Simulation summary

When the (100) surface of K2NaNbSe4 (I-42m) (12.0 Å film) is calculated with DFT (LDA), the IP is 5.78 eV.
When the (100) face of Sc$_6$Zr$_2$O (C2/m) (5.8 Å thick) is calculated with TM, the workfunction is 3.43 eV.
When Ag$_2$TcI$_6$ (R$\bar{3}$) is calculated with SG4, the density of electronic states g(E) within roughly 0.4 eV on either side of the Fermi level is 0.848 states/eV per atom.
We ran DFT (PBEsol) on the point defect Ge$_\text{P}$ in Rb$_4$CdP$_2$ (R$\bar{3}$m) (substitution level 1/8) and found that its total magnetization of the cell is 1 μB and its maximum site-projected spin moment is 0.236 μB.
We ran hybrid DFT (HSE06) on the point defect Ir$_\text{Cu}$ in Cu$_3$Sn (P6$_3$/mmc) (substitution level 1/18) and found that its density of electronic states g(E) within roughly 0.4 eV on either side of the Fermi level is 0.246 states/eV per atom.
We ran r2SCAN+D4 on the point defect V$_\text{Sb}^{0}$ (site 1 of 3) in SbS (P$\bar{3}$m1) (Sb-rich limit, 36-atom supercell) (remark: doubtful: it includes the strain energy of another functional's geometry) and found that its formation energy is 0.98 eV.
We ran vdW-DF2 on Pd$_3$NiCu$_2$ (P4/mmm) and found that its density of electronic states g(E) within roughly 0.4 eV on either side of the Fermi level is 0.933 states/eV per atom, its electron spin polarization in an energy window around E$_F$ is -32.38 % and its maximum site-projected spin moment is 0.790 μB.
We ran MACE-MPA-0+D3(BJ) (machine-learned potential) on tausonite (strontium titanium trioxide) and found that its polycrystalline P-wave velocity is 8.082 km s⁻¹, its polycrystalline transverse sound velocity is 4.729 km s⁻¹ and its elastic-constant Debye temperature T$_D$ is 681.5 K. In experiments on it, the longitudinal speed of sound is 8.03 km/s (perovskite, isotropic aggregate value), the transverse speed of sound is 4.778 km/s (perovskite, cubic, 298 K, Hill average of single-crystal constants, ultrasonic pulse) and the Debye temperature is 689.6 K (perovskite, 298 K, from elastic constants, from room-temperature elastic constants).
When Te$_5$S (P1) is calculated with DFT (LDA), the B$_0$ is 35 GPa.
When a freestanding sheet of Sb$_2$S$_3$ (diantimony trisulfide) (P2$_1$/c) (2-layer) is calculated with HSE06+D3, the computed lowest direct band-gap energy E$_{dir}$ is 2.742 eV. In experiments on bulk Sb2S3 (Pnma), the smallest direct gap is 1.72 eV (single crystal, direct, optical absorption).
When the point defect V$_\text{Ba}^{0}$ in Ba$_2$Ag$_6$As$_5$ (I4/mmm) (supercell size: 26 atoms) is calculated with r2SCAN+SOC, the density of electronic states g(E) within roughly 0.4 eV on either side of the Fermi level is 0.288 states/eV per atom.
We ran hybrid DFT (HSE06) on KRb4AuO2Te (P4/mmm) and found that its crystal density is 4.063 g/cm^3, its average nearest-neighbor distance is 2.646 Å, its cell parameter a is 5.705 Å, its lattice parameter c is 9.262 Å, its mean interatomic distance between potassium and its 2 nearest neighbouring atoms is 2.631 Å and its mean interatomic distance between rubidium and its 2 nearest neighbouring atoms is 2.860 Å.
When the (100) surface of Fe2PdNi (I4/mmm) (9.0 Å film) is calculated with hybrid DFT (HSE06), the maximum site-projected spin moment is 3.421 μB.
We ran DFT (PBEsol) on the point defect As$_\text{Se}$ (site 1 of 5) in a sheet of ordered GaTe$_{0.375}$Se$_{0.625}$ (As doping level: 10%) (remark: doubtful) and found that its electron affinity χ is 5.35 eV.
When the (100) face of ordered Mg$_{0.5}$Zn$_{0.5}$Se (Pmn2$_1$) (10.2 Å thick) is calculated with DFT (r2SCAN), the surface energy σ is 0.48 J/m2.
When Zr substituting for Ca in Ca2Mg3Ir (P63/mmc) (1 in 12) is calculated with DFT (r2SCAN), the substitutional energy is 0.13 eV.
When the (010) face of Ni$_3$AgSn$_3$ (Cm) (4.1 Å thick) is calculated with DFT (r2SCAN), the average nearest-neighbor distance is 2.501 Å, the height difference between the highest and lowest nuclei in the film is 2.721 Å and the closest atom–atom distance is 2.425 Å.
When the (110) face of BaY$_4$In$_5$ (P4/mmm) (8.0 Å thick) is calculated with DFT (PBEsol), the surface energy σ is 0.89 J/m2.
We ran rev-vdW-DF2 on the point defect V$_\text{Se}^{0}$ (site 4 of 4) in ordered PtS$_{0.25}$SeTe$_{0.75}$ (Cm) (supercell size: 24 atoms) and found that its density of electronic states g(E) within roughly 0.4 eV on either side of the Fermi level is 0.320 states/eV per atom.
When the (10$\bar{1}$0) face of NbMnAs (P$\bar{6}$2m) (11.1 Å thick) is calculated with PBEsol+DMFT (remark: not the ground state), the computed energy gap is 0.00 eV.
When the (100) face of RhPt$_8$Pd$_2$ (C2/m) (20.3 Å thick) is calculated with DFT (r2SCAN), the average nearest-neighbor distance is 2.720 Å, the height difference between the highest and lowest nuclei in the film is 19.64 Å and the closest atom–atom distance is 2.672 Å.
We ran PET-OMAD-S (machine-learned potential) on the point defect Cl$_\text{Se}$ (6-fold site) in BaCu$_4$Se$_3$ (Cmcm) (substitution level 1/12) and found that its substitutional energy is 0.12 eV.
We ran hybrid DFT (HSE06) on the (100) face of ordered Cd$_{0.4}$Zn$_{0.6}$S$_{0.8}$Se$_{0.2}$ (I$\bar{4}$m2) (7.9 Å thick) and found that its computed lowest direct band-gap energy E$_{dir}$ is 2.925 eV.
We ran hybrid DFT (HSE06) on the (110) face of HfSnS$_3$Se (Imm2) (5.2 Å thick) and found that its surface energy σ is 0.34 J/m2.